DFT results

According to r2SCAN+rVV10, a surface Hf atom (bonded to 6 O, and to F of the adsorbate; 1.6 Å below the adsorbate-free surface's top heavy atom; one of 2 alike) beside intact adsorbed ClF3 on hydroxylated monoclinic HfO2(-111) surface (2.3 terminal OH/nm², 2.3 bridging OH/nm²) (coverage 0.76 per nm²) (remark: partly dissociated, with a bond stretched by over 18%; at best metastable, as a reacted form is lower) has a minimum Hf–O bond length of 1.99 Å, a maximum Hf–O bond length of 2.35 Å and a hafnium–fluorine bond distance to the adsorbate of 2.09 Å.